Calculated properties

[PBE0] CdCl6Mg2 in P-31m (remark: doubtful: it includes the strain energy of another functional's geometry): E_mix (ref. MgCl2 and CdCl2, both P-3m1) = 6.392 meV atom⁻¹